First-principles data

Within ωB97M-V//ωB97X-D3(BJ), gaseous SiH2(NMe2)2 (name: bis(dimethylamino)silane) is found to have a N 2p component of the MO emptied upon vertical ionization of 68 %, a H 1s component of the MO emptied upon vertical ionization of 25 % and a root-mean-square radius of the orbital emptied on vertical ionisation of 1.8 Å. C2H4 adsorbed on Si-terminated TaSi2(10-12) was studied in detailed balance with unit sticking on r2SCAN+rVV10//rev-vdW-DF2 (remark: the same calculation in rev-vdW-DF2 missed its lab check on binding energies), where its log10 of the rate constant for desorption in s⁻¹ at 200 °C equals 4.0, its log10 of the rate constant for desorption in s⁻¹ at 300 °C equals 6.3 and its log10 of the rate constant for desorption in s⁻¹ at 400 °C equals 7.9. Within r²SCAN, interstitial H in amorphous In-Ga-Zn oxide (In:Ga:Zn = 2:1:1) (mean over O sites bonded to 1 In + 2 Ga) (remark: a learned potential made the glass; not checked against measurements) is found to have a relative site energy versus the average O site (q = +1) of 0.07 eV. the transition state for SiCl(CH₃)₃ + cyclo[NHSiH₂NHSiH₂] → Si(CH₃)₃(NHSiH₂NHSiH₂Cl) in the gas phase (singlet path; second reactant: a molecular model of a silazane ring of two Si; surface modeled: silicon nitride) was studied in ωB97X-D3(BJ), where its absolute value of the imaginary frequency equals 146 cm^-1 and its net Hirshfeld charge on the first reactant moiety equals -0.12 e. The 60 In atoms in amorphous In-Zn mixed oxide with a molar In-to-Zn ratio of 5:1 (sample 1, generated by quenching, no defect introduced) was studied in r²SCAN (remark: not checked against measurements; a learned potential made the glass), where its In 1s XPS binding energy shift from the all-In average (initial-state approximation, mean of the 3 sites coordinated to 4 O) equals 0.03 eV, its In 1s XPS binding energy shift from the all-In average (initial-state approximation, mean of the 19 sites coordinated to 5 O) equals 0.12 eV and its In 1s XPS binding energy shift from the all-In average (initial-state approximation, mean of the 38 sites coordinated to 6 O) equals -0.06 eV. Within DD-PBE0 on HSE06 geometries, a native aluminum interstitial (Alᵢ) in AlN (charge +2, spin 1/2, about C3v symmetry, nucleus: Al with 4 N at 1.83 to 2.21 Å and 1 Al at 2.41 Å, 2.41 Å from the atom with the most spin, mean of 3 alike) (remark: this charge is never the stable one) is found to have a ²⁷Al quadrupolar coupling constant of 18.3 MHz and a spin-up minus spin-down electron count in the atom's Voronoi cell of 0.044 electrons. the gas-phase reaction WCl → W + Cl was studied in a collision-limit estimate on r2SCAN-D4//PBE0-D3(BJ) (remark: not checked against measurements; a ground state's spin is unsure), where its upper limit of log10 k∞ (k∞ in s⁻¹) at 200 °C equals -30.7, its upper limit of log10 k∞ (k∞ in s⁻¹) at 300 °C equals -22.8 and its upper limit of log10 k∞ (k∞ in s⁻¹) at 400 °C equals -17.3. the elementary step SiClF* + * → SiCl* + F* on C54-TiSi₂(111) with Si termination was studied in RPBE//rev-vdW-DF2, where its reaction barrier measured from the adsorbed reactant equals 0.80 eV. Within PBEsol on HSE06 geometries, nitrogen on a lattice site neighboring aluminum on a lattice site (N_Si–Al_Si) in Si (charge -1, spin 1/2, about Cs symmetry, nucleus: Si with 4 Si at 2.33 to 2.35 Å, 2.33 Å from the atom with the most spin) (remark: the isotropic part lacks core polarization) is found to have a ²⁹Si isotropic hyperfine coupling constant of 7.35 MHz and an anisotropic ²⁹Si hyperfine constant b (A∥ = a + 2b) of -1.20 MHz. a supported Mo cluster (3 atoms) on clean TiO₂(110) in the rutile structure (adsorption only, no surface reaction) was studied in PBEsol (remark: the same calculation in r2SCAN+rVV10 missed its lab check; depends on the slab's thickness), where its energy of the heaped or upright form less the flat-lying form equals -0.01 eV. a free-standing HfO₂ slab (parent phase: monoclinic P21/c, orientation: (111), cation layers: 2) (in-plane lattice constants optimized, areas taken before relaxation, unpassivated) was studied in r2SCAN on r2SCAN+rVV10 geometries (remark: not checked against measurements; the film left that phase as it relaxed, and what it became depends on the search), where its slab energy in excess of the bulk crystal divided by the total area of both surfaces equals 1.004 J/m², its E − E(bulk monoclinic P21/c) equals 761.1 meV per cation and its abs. face-to-face vacuum-level offset equals 0.00 eV. MoF₆ over a complete fcc-hollow H adlayer on Co(0001) (molecular adsorption, coverage 1.19 nm⁻²) was studied in r2SCAN+rVV10, where its minimum nonbonded F(ads)···Co(surf) distance equals 3.06 Å and its largest Δd(Mo-F) on adsorption equals 0.045 Å. Within rev-vdW-DF2, the reaction Ru(dmbd)(CO)3* → Ru(CH3C(CH)C(CH2)CH3)(CO)3* + H* on Ru(0001) precovered with 7.5 O per nm² (1.59 nm² cell, dmbd: 2,3-dimethylbutadiene) is found to have a r(C···H) of the scissile bond in the transition structure of 1.66 Å, a magnitude of the TS imaginary frequency with the slab atoms held fixed of 841 cm^-1, a q_Bader(ads) at the TS of -0.52 e and a zero-point vibrational energy correction to the forward reaction barrier of -0.17 eV. Within r2SCAN-D4//ωB97X-D3(BJ), the gas-phase dissociative electron attachment e⁻ + PhNHMe → C6H6N (SMILES [NH]c1ccccc1) + CH3⁻ (parent molecule: N-methylaniline) (remark: not checked against measurements) is found to have a reaction threshold energy from thermochemistry at 0 K of 2.89 eV. the gas-phase dissociative electron attachment e⁻ + n-C6H14 → CH3CH2CHCH2CH2CH3⁻ + H (parent molecule: hexane) was studied in PBE0-D3(BJ)//ωB97X-D3(BJ) (remark: not checked against measurements), where its reaction threshold energy from thermochemistry at 0 K equals 4.15 eV. atomic Ir(ads) on the Ir/Si-terminated (010) plane of MnP-type IrSi (unreconstructed surface) was studied in RPBE (remark: the same calculation in r2SCAN missed its lab check on pure metals' adatoms; the perfect crystal would probably distort at 0 K; a lower path may exist; this ideal face wouldn't be stable in equilibrium; the crystal distorts easily, so it may depend on the cell), where its migration barrier perpendicular to [100] equals 2.18 eV. Within LAK on r2SCAN geometries, a Ga atom (bonded to 4 O at 1.79 to 1.87 Å) in a-InGaZnO₄ (cooling rate 3 K/ps) (sample 5, generated by quenching, no defect introduced) (remark: such values missed their lab check; a learned potential made the glass) is found to have a quadrupole interaction constant C_Q of the ⁷¹Ga nucleus of 21.5 MHz. Within ωB97M-V//ωB97X-D3(BJ), the gas-phase dimer dissociation [LiH]2 → 2 LiH (remark: not checked against measurements) is found to have a D_0 of 1.89 eV. Within r2SCAN on r2SCAN+rVV10 geometries, intact adsorbed acetic acid on α-cristobalite SiO₂(101) slab with single (Q3) silanols at a coverage of 4.9 nm⁻² (surface coverage 0.61 nm⁻²) is found to have a change in the vacuum energy level from the adsorbate-free to the adsorbate-covered surface of -0.31 eV. gaseous HfBr⁺ (singlet, cation of: hafnium monobromide) was studied in PBE0-D3(BJ)//ωB97X-D3(BJ), where its singlet–triplet electronic energy gap (E_T − E_S) equals 0.13 eV. Within r2SCAN+rVV10//rev-vdW-DF2, CHC(ads) on HfSi(210) (Si-term., b < c < a) (remark: the same calculation in rev-vdW-DF2 missed its lab check) is found to have a ΔE_form (ref. CH₄(g) and H₂(g)) of 3.16 eV. Within HSE06, a-In-Ga-Zn-O (In:Ga:Zn = 5:1:6) containing an O_i defect (at a site where it rests at charge 0 as a peroxide ion, with O bonded to In at 2.17 Å, Zn at 2.21 Å, In at 2.55 Å, and O bonded to In at 2.13 Å, In at 2.38 Å, In at 2.41 Å, Fermi level at the conduction band minimum, against ½O2) (remark: a learned potential made the glass; not checked against measurements, and a related check on crystals missed; a single hole may be bound too weakly; one site in one model) is found to have a formation energy of the defect in the -1 charge state of 0.42 eV. A rhodium-on-lanthanum substitution (Rh_La) in hexagonal La₂O₃ was studied in r²SCAN (remark: the spin is unsure), where its Rh site-projected magnetic moment inside the PAW augmentation sphere, defect charge 0 equals 1.48 μ_B and its Rh site-projected magnetic moment inside the PAW augmentation sphere, defect charge -1 equals 0.82 μ_B. (110) cleavage through a layer of substitutional S on Mo sites in cubic Mo [Im-3m, No. 229] (Γ_S = 3.56 nm⁻² (1 per 4 primitive 2D cells), cell charge q = 0, cleaved between atomic planes spaced by 2.23 Å) was studied in r²SCAN, where its unrelaxed separation energy at an opening displacement of 0.25 Å equals 0.309 J/m², its unrelaxed separation energy at an opening displacement of 0.45 Å equals 0.838 J/m², its unrelaxed separation energy at an opening displacement of 0.6 Å equals 1.290 J/m², its unrelaxed separation energy at an opening displacement of 0.65 Å equals 1.443 J/m², its unrelaxed separation energy at an opening displacement of 0.9 Å equals 2.177 J/m² and its unrelaxed separation energy at an opening displacement of 1.4 Å equals 3.329 J/m².